Computed values

r2SCAN run on TiBaO3 (P4mm), tetragonal perovskite structure, in tension along [110], other stresses relaxed (remark: in r2SCAN the structure is unstable, or nearly so, even before it's strained) finished: energy relative to the unstrained structure at 1% tensile strain = 1.1 meV/atom, energy relative to the unstrained structure at 2.5% tensile strain = 6.7 meV/atom, energy relative to the unstrained structure at 5% tensile strain = 25.7 meV/atom, energy relative to the unstrained structure at 7.5% tensile strain = 55.7 meV/atom, energy relative to the unstrained structure at 10% tensile strain = 95.4 meV/atom, energy relative to the unstrained structure at 12.5% tensile strain = 143.9 meV/atom
HSE06 on r2SCAN geometries run on non-crystalline InGaZnO4, O atom (bonded to 1 In and 3 Zn; 3.85 Å from the defect) at interstitial H (charge -1; as a hydroxyl; nearest metals Zn at 2.4 Å, Ga at 2.4 Å, Zn at 2.5 Å, In at 2.7 Å and In at 2.8 Å) (remark: such values missed their lab check; a learned potential made the glass; metals trap two of the electrons, and in HSE06 such forms are almost never as stable as charge +1) finished: ¹⁷O C_Q = -1.53 MHz
optB88-vdW//r2SCAN+rVV10 run on non-crystalline Ta2O5 with 4.7 surface OH groups per square nanometer, reaction O-H* + MoO2Cl2 → O-MoO2Cl* + HCl at a full inhibitor layer of trimethoxy(propyl)silane (bound by Si(nPr)(OMe)3 + H* → SiC5H13O2* + CH4O; 1.6 per nm²), less one molecule per cell,, 1.27 nm² cell (remark: not checked against measurements; one patch of a glass that a learned potential made; the slab has a lower form) finished: energy of the separated products relative to the separated reactants = -0.16 eV
HSE06//r2SCAN+rVV10 run on hydroxylated bixbyite In2O3(111), with 3.4 bridging OH per nm², after replacing 1.1 OH per nm² by F, reaction OH(surface) + HF(g) → F(surface) + H2O(g), 1.78 nm² cell (remark: not checked against measurements) finished: average reaction energy from zero to this coverage = -0.43 eV, mean energy change of the reaction on going from 0.6 nm⁻² to this coverage = -0.43 eV
LAK + a wind-force scattering model run on Mo (Im-3m), hop of a single Ta impurity into an adjacent Mo vacancy, 2.73 Å jump with fractional vector 0.5, 0.5, 0.5 (remark: the same calculation in r2SCAN missed its lab check; its sign is often wrong in transition metals) finished: wind effective valence times resistivity, K, with the current parallel to the atomic jump (negative sign for a wind force along the electron flow) = 84 μΩ-cm
r2SCAN+rVV10 run on host Ga-O bond close to the interface of an amorphous Al2O3 film on amorphous InGa3Zn2O8, 0.9 Å into the amorphous InGa3Zn2O8 from interface 2, total charge 0, reaction: Ga-O + H2O → Ga-OH + H-O (remark: one path at one site in one model; not checked against measurements) finished: relative energy of the transition state (zero: separated neutral site and H2O gas molecule) = 0.63 eV, final-state energy on the reaction path, measured from the unreacted neutral site and isolated H2O = -0.18 eV
HSE06 on r2SCAN+rVV10 geometries run on La-doped wurtzite Al0.75Sc0.25N with La on 8.33% of cation sites, (0001) film at +2% biaxial strain, one quasi-random Al32Sc12La4N48 cell, uniform polarization reversal through the layered hexagonal structure (remark: not checked against measurements) finished: energy barrier for polarization reversal = 223.8 meV per formula unit
r2SCAN run on 4H-SiC, rhodium replacing silicon, on the hexagonal site of Si, net spin 0 μB at charge +1 and 1 μB at charge 0 (remark: from an extrapolated curve; such barriers missed their lab check, and real ones can be far lower) finished: classical activation energy for electron capture at charge +1, from the CC diagram = 0.91 eV
detailed balance with unit sticking on r2SCAN+rVV10//rev-vdW-DF2 run on Al(EtCp)I2 adsorbed on Al/Ir-terminated IrAl(110) (remark: the same calculation in rev-vdW-DF2 missed its lab check on binding energies) finished: log10 of the rate constant for desorption in s⁻¹ at 200 °C = -24.0, log10 of the rate constant for desorption in s⁻¹ at 300 °C = -16.4, log10 of the rate constant for desorption in s⁻¹ at 400 °C = -11.1
r2SCAN+rVV10 run on H-covered Si(111) with one adatom bound to each topmost Si, etch step (*Si)SiBr3 + HCl(g) → *SiH + SiBr3Cl(g) (HCl breaking the last Si-Si back bond), 1.15 nm² cell (remark: this method missed its lab check on barriers) finished: activation energy from the adsorbed state = 2.19 eV, E(TS) − E(separated reactants) = 1.98 eV, backward barrier from the surface-bound products = 2.64 eV, overall activation energy (maximum energy rise from any state to any later state, desorption included) = 2.19 eV
transition-state theory on r2SCAN+rVV10 run on clean Ru(0001), reaction HfCl4 → HfCl3* + Cl* at a full inhibitor layer of butanal (bound by butanal → C4H7O* + ½ H2; 3.8 per nm²), less one molecule per cell,, 1.57 nm² cell, gas at 10 Pa (remark: not checked against measurements; from a constrained structure, not a true saddle; the inhibitors move aside, over an unknown barrier; the product can fall back, so it assumes a further step that takes 1 s; with estimated vibrations) finished: log10 of the net rate per site in s⁻¹ at 150 °C, for this reaction in the absence of competing ones = 1.9, log10 of the net rate per site in s⁻¹ at 250 °C, for this reaction in the absence of competing ones = 1.7, log10 of the net rate per site in s⁻¹ at 350 °C, for this reaction in the absence of competing ones = 1.5
PBEsol + non-self-consistent spin-orbit coupling on rescaled r2SCAN geometries run on Ir (Fm-3m), self-supporting film (orientation (110), thickness 0.68 nm), 5 atomic layers (remark: functionals differ widely on its moments) finished: density of states at the Fermi level = 1.71 states/(eV atom)
ωB97M-V/C-PCM//B3LYP-D4 with no outer waters and a literature proton hydration energy run on dissociation C4H6O4 ⇌ C4H5O4⁻ + H⁺ in water, ligand, in any protonation state: succinate (remark: the same calculation in ωB97M-V/SMD missed its lab check) finished: acid dissociation exponent at 25 °C = 8.3
harmonic transition-state theory on RPBE//rev-vdW-DF2 run on dissociation of adsorbed Al(CH3CH(CH2)CH3)Cl into adsorbed Al(CH3CH(CH2)CH3) and adsorbed Cl on the Al-terminated Al3Ta(110) surface (remark: no saddle was found on the path) finished: 200 °C forward rate constant, log10(k/s⁻¹) = 9.1, 300 °C forward rate constant, log10(k/s⁻¹) = 9.9, 400 °C forward rate constant, log10(k/s⁻¹) = 10.4
r2SCAN+rVV10 run on one Sn atom on free-standing monolayer 1H-WSe2 with one W vacancy (remark: not checked against measurements; assumes that the spin changes freely; leaving the opening costs more) finished: through-sheet diffusion barrier from the deepest site = 2.18 eV
LAK + Boltzmann transport with a constant mean free path run on C15 ScAl2, r2SCAN structure (remark: the same calculation in r2SCAN missed its lab check) finished: ordinary RH at 295 K (low-field limit, negative if electron-like) = 3.02 ×10⁻¹⁰ m³/C
r2SCAN run on near-interface V_O, SiO2 on the polar faces of GaN, 5.9 Å into the amorphous SiO2 from interface 2, the N face, (000-1), of GaN against SiO2, at a site bonded to 2 Si (remark: one site in one model; includes a wider rearrangement of the stack; not converged with the cell's size; the same calculation in HSE06 missed its lab check) finished: effective correlation energy U (negative for negative-U behavior), charge state +1 = -0.69 eV
LAK + Boltzmann transport with a constant mean free path run on gamma′-AlCu3, r2SCAN structure, axes a < c < b (remark: not checked against measurements) finished: transverse orbital magnetoresistance Δρ/ρ at Bλ = 100 T nm (averaged over three axes) = 1.8 %, transverse orbital magnetoresistance Δρ/ρ at Bλ = 1000 T nm (averaged over three axes) = 35 %, longitudinal orbital MR (three-axis average, field × mean free path = 100 T nm) = 0.84 %, longitudinal orbital MR (three-axis average, field × mean free path = 1000 T nm) = 15 %
HSE06-D3(BJ)//r2SCAN+rVV10 run on non-crystalline Al2O3 with 7.2 surface OH groups per square nanometer, reaction O-H* + MoCp2H2 → O-MoH2(C5H5)* + CpH (MoCp2H2 = bis(cyclopentadienyl)dihydridomolybdenum) at a full inhibitor layer of aniline (bound by aniline + OH* → C6H6N* + H2O; 4.5 per nm²), 1.11 nm² cell (remark: not checked against measurements; from a constrained structure, not a true saddle; one patch of a glass that a learned potential made; the slab has a lower form) finished: apparent barrier (transition state vs. separated reactants) = 7.13 eV, activation barrier from the adsorbed state = 7.67 eV, inhibitor-induced shift in transition-state energy (inhibited minus uninhibited surface, each at its best site) = 6.48 eV
r2SCAN ΔSCF on HSE06 geometries run on SiO2 on Si0.75Ge0.25(110) strained to Si, Si atom (bonded to 1 O at 1.88 Å and 3 Si at 2.33 to 2.37 Å; 2.5 Å from the defect's centre; 0.7 Å into the Si0.75Ge0.25 from the interface) at interstitial H (charge +1; 1.3 Å into the amorphous SiO2 from the interface) in a stack (remark: atoms' shifts narrowly missed their lab check; one small model of the interface; the frozen core made Si's shifts 12% too large in test molecules) finished: Si 2p binding energy shift with respect to the same atom without the defect = 0.66 eV
a collision-limit estimate on r2SCAN-D4//PBE0-D3(BJ) run on the gas-phase reaction Zr(MeCp)I3 → Zr(MeCp)I2 + I (remark: not checked against measurements) finished: upper bound on log10(k∞/s⁻¹) at 200 °C = -16.8, upper bound on log10(k∞/s⁻¹) at 300 °C = -10.8, upper bound on log10(k∞/s⁻¹) at 400 °C = -6.6
transition-state theory on optB88-vdW//r2SCAN+rVV10 run on clean Co(0001), dicarbonyl(methylcyclopentadienyl)(nitrosyl)molybdenum adsorbed, 0.84 nm² cell (remark: not checked against measurements) finished: Arrhenius activation energy for molecular desorption (250 °C) = 2.95 eV, base-10 logarithm of the rate constant for desorption of the intact molecule in s⁻¹ at 150 °C = -14.7, base-10 logarithm of the rate constant for desorption of the intact molecule in s⁻¹ at 250 °C = -8.0, base-10 logarithm of the rate constant for desorption of the intact molecule in s⁻¹ at 350 °C = -3.4, base-10 logarithm of the rate constant for desorption of the intact molecule in s⁻¹ at 450 °C = -0.2
HSE06 on r2SCAN+rVV10 geometries run on polar Pca2₁ phase of ZrO2 with 3.12 cat.% Ba and compensating vacancies on 1.56% of O sites, (111) film at +1% biaxial strain, one quasi-random Zr31BaO63 cell, uniform polarization reversal with the polar and spacer layers swapping roles (remark: not checked against measurements) finished: energy barrier for polarization reversal = 45.7 meV per formula unit
HSE06 run on cristobalite-like GeSe2 (I-42d), Y on Ge's site, with the pure elements as reservoirs (remark: a hybrid suits this metal reservoir poorly; not checked against measurements) finished: E_form (EF at midgap) = -2.69 eV, equilibrium charge state for a mid-gap Fermi level = -1 e, E_f(q = +1, EF = E_VBM) = -2.85 eV, E_f(q = -1, EF = E_VBM) = -1.46 eV